Simulation summary

Within EAM (force field), cubic TiAl$_{2}$ (Fm-3m) is found to have a min. optical phonon freq. at Γ (imag. as negative) of 191.2 cm^-1.
Within PET-OMat-S (machine-learned potential), VWN2 (P-3m1) is found to have a min. optical phonon freq. at Γ (imag. as negative) of 174.1 cm^-1.
zinc-blende boron nitride (+1% biaxial strain in the (001) plane) was studied in CHGNet 0.3.0 (machine-learned potential), where its min. optical phonon freq. at Γ (imag. as negative) equals 752.4 cm^-1.
rhombohedral PdPt$_{3}$ (R-3m) was studied in MACE-MPA-0 (machine-learned potential), where its min. optical phonon freq. at Γ (imag. as negative) equals 50.41 cm^-1.